DFT results

[r²SCAN] molybdenum at the Σ5 (210)[001] symmetric tilt grain boundary in fcc iridium, X_Ir substitutional at the GB, distance to GB plane 1.2 Å, one X atom per 0.83 nm² (remark: this method missed its lab check): segregation energy ΔE_seg from a bulk Ir substitutional site (negative if bound) = 0.16 eV
[r²SCAN] Cl segregant at the Ti-terminated Ir(111)/TiN(111) coincidence interface, substitutional at the most loosely packed Ir site, 1.02 nm² per solute, 16:13 supercell matching, rotation 13.9°, in-plane strain in TiN of 0.8% and 0.8% (remark: not checked against measurements; an idealized interface, with no sites tried inside the TiN): segregation energy ΔE_seg from a bulk Ir substitutional site (negative if bound) = -1.42 eV
[PBEsol] manganese at the coincidence-lattice interface of iridium (111) with the (0001) face of β-phase Si3N4, area per solute 1.60 nm², supercell with 25:3 surface cells, rotation angle 30°, in-plane strains in Si3N4 of 3.2% and 3.2% (remark: not checked against measurements; an idealized interface, with no sites tried inside the Si3N4): impurity segregation energy from substitutional solution in bulk iridium, energetically most favourable site (negative if bound) = -0.18 eV
[r²SCAN] Cl at the Ir/α-Al2O3 coincidence phase boundary, (111) plane of Ir against the Al-terminated (0001) plane of α-Al2O3, substitutional at the most loosely packed Ir site, 0.77 nm² per solute, 3:1 supercell matching, rotation 30°, in-plane strain in Al2O3 of -1.1% and -1.1% (remark: not checked against measurements; an idealized interface, with no sites tried inside the Al2O3; the cell's two interfaces act on each other across the thin layer): segregation energy ΔE_seg from a bulk Ir substitutional site (negative if bound) = -2.17 eV
[r²SCAN] Si segregant at the Ta-terminated Ir(111)/WC-type TaN(0001) coincidence interface, substituting for Ir 1.3 Å from the interface plane, one solute atom per 1.02 nm², matched at 16:13 surface cells, rotated by 13.9°, TaN strained by 2.7% and 2.7% (remark: not checked against measurements; an idealized interface, with no sites tried inside the TaN): segregation energy ΔE_seg from a bulk Ir substitutional site (negative if bound) = -0.16 eV